DFT results

Within r²SCAN, As₃CsGa₂Rh₈Zn₂ (space group P4/mmm) is found to have a magnetic moment per atom of 0.0 μB per atom.